Simulation summary

compound & space group & case & theory & remark & result \\
\hline
F-terminated diamond(111) with one F per top C atom & - & etch step (*C)3CF + F(g) → (*C)2CF2 + *C• (F• breaking the C-C back bond), simulation cell with a 0.88 nm² cross-section parallel to the surface & r²SCAN+rVV10 & this method missed its lab check on barriers; semilocal DFT tends to lower or remove radicals' barriers & activation barrier (from the adsorbed state) 5.47 eV; transition-state energy (relative to the separated reactants) 5.38 eV \\
Mo(N(CH3)2)4 adsorbed on Mo(321) precovered with 5.4 CH3 per nm² & - & 1.67 nm² of surface per periodic cell & RPBE//rev-vdW-DF2 & the same calculation in rev-vdW-DF2 missed its lab check on clean surfaces; the layer rearranges into a higher form than its reference, and a lower one may exist; the search may have missed a lower arrangement of the layer & adsorption energy (negative if bound) 2.21 eV \\
H at the coincidence interface of Cu(111) with two sheets of 2H-MoS2 & - & interfacial solute density of one atom per 1.04 nm², 19:12 surface cells in coincidence at 6.6°, MoS2 side strained by -0.2% and -0.2% & RPBE+D4 & the same calculation in r2SCAN missed its lab check; an idealized interface, with no sites tried inside the MoS2 & Rice-Wang change in the work of separation per solute atom (negative if embrittling) (solute on the Cu fracture surface) -0.73 eV \\
hydroxyl-terminated α-Al2O3(0001), 15.3 bridging OH per nm² & - & reaction Fe(CO)5 → Fe(CO)4* + CO (neutral ligand's displacement), cell cross-section 1.37 nm² parallel to the surface & HSE06-D3(BJ)//r²SCAN+rVV10 & not checked against measurements & adsorption energy before reaction (negative if bound) -0.69 eV; reaction energy (from the separated reactants to the separated products) 0.53 eV; reaction energy (from the separated reactants to the adsorbed products, before desorption) 0.27 eV; desorption energy of the gaseous product 0.26 eV \\
vitreous SrTiO3 & - & reaction Ti-O + NH3 → Ti-NH2 + H-O of one molecule with one Ti-O bond, at a representative 1.83 Å Ti–O bond, attacked Ti coordinated by 5 O, leaving O by 2 Ti and 2 Sr at 90°, 94° and 129° to the bond & r²SCAN+rVV10 & a learned potential made the glass; other bonds change too; the attacked bond doesn't fully break & zero-point correction to the transition-state energy (relative to the free gas and the empty glass) -0.02 eV; zero-point correction to the reaction energy (from the free gas and the empty glass) 0.08 eV \\
zinc-blende gallium arsenide & #216 & platinum substitutional on gallium, charge -2, spin 1/2, about Cs symmetry, nucleus: As with 1 Pt at 2.42 Å and 3 Ga at 2.43 to 2.44 Å, 2.42 Å from the atom with the most spin & DD-PBE0 on HSE06 geometries & rough, as it's sensitive to the k-mesh & quadrupole coupling eQVzz/h of ⁷⁵As -7.16 MHz \\
Ge vacancy with added H near the interface of pseudomorphic Si0.5Ge0.5 on Si(001) & - & 3.5 Å from interface 1 on the Si0.5Ge0.5 side & r2SCAN & one site in one model; one charge is only metastable; the same calculation in HSE06 missed its lab check & transition level above valence band of Si0.5Ge0.5 (+1/0) -0.30 eV \\
bare TiN(100) & - & ordered monolayer of the carboxylic acid C12H22O2 (R-COOH → RCOO* + ½ H2, R = undec-10-enyl), 4.48 molecules per nm², 2 per cell & rev-vdW-DF2 & this kind of calculation missed its lab check; such changes were mostly too negative & change in work function on coating 0.44 eV \\